Formula	Space group	System	Functional	Result
W3Ge2Si4	I4/mmm, no. 139	neutral Si vacancy (V_Si) (next to 4 Ge, 1 Si and 5 W), 36-atom cell, chemical potentials of the pure elements	PET-OMat-S (machine-learned potential)	defect formation enthalpy ΔHf 1.43 eV
yttrium oxyiodide (YOI)	-	N substitutional on O (N_O) in a sheet, 1 of 8 replaced	PBE	calculated largest energy gap near the Fermi level 3.584 eV; calculated HOMO-LUMO energy gap ΔEHL 0.000 eV